TiRu6Al5 in I4/mmm, neutral Ti-on-Al antisite (site 1 of 3), 24-atom cell by DFT (PBEsol) => density of states within about 0.4 eV of the Fermi level 0.663 states/eV per atom